r2SCAN meta-GGA gives sodium orthoniobate (Na$_{3}$NbO$_{4}$) (P2/c) an energy separation between the two highest valence bands of 0.00 eV.
r2SCAN+rVV10 predicts that Na2Mn2VTe6 (C2/m) has an abs(C$_{Q}$) for Mn of 1.54 MHz, a highest pure quadrupole resonance frequency of manganese of 0.458 MHz, a principal EFG component V$_{zz}$ at the V site of -1.56 ×10²¹ V/m², an EFG asymmetry parameter η at the V site of 0.22, an abs(C$_{Q}$) for V of 1.96 MHz and a highest pure quadrupole resonance frequency of vanadium of 0.419 MHz.